1. O vacancy with 2 N in place of 2 O beside it near the interface of amorphous SiO2 on amorphous InGaZnO4, 1.3 Å into the amorphous InGaZnO4 from interface 1: TASK (remark: one site in one model; one charge is only metastable; the glass itself may hold the carrier; the same calculation in HSE06 missed its lab check) transition level above valence band of amorphous InGaZnO4 (0/-1) 3.23 eV, transition level above valence band of amorphous InGaZnO4 (0/-2) 2.88 eV, transition level above valence band of amorphous InGaZnO4 (-1/-2) 2.53 eV